Q: What does rMGGAC give for Au replacing Mg (Au_Mg) in SrMg2H6 (P4/mmm, No. 123) (substitution level 1/8)?
A: The M_tot per cell is 1 Bohr magnetons and the maximum local spin moment is 0.285 Bohr magnetons.

Q: What does PET-OMAD-S (machine-learned potential) give for AgTaSe3 (Cmcm, No. 63)?
A: The bulk elastic modulus is 79 GPa.

Q: What does r2SCAN give for RhAuSn2 (P-3m1, No. 164)?
A: The lattice parameter a is 4.157 angstrom, the cell parameter along the c axis is 5.517 angstrom, the crystal density is 10.80 g/cm³, the mean distance to the closest neighbouring atom is 2.711 angstrom and the separation of the closest pair of atoms is 2.696 angstrom.

Task: estimate the HSE06 result for a film, in (0001) orientation, of AuCu2Sn4 (ca. 9 Å thick, in the ordered crystal's own setting, outermost Sn sites occupied by Pb).
Answer: N(E) within ~0.2 eV of E_F 0.353 states/eV per atom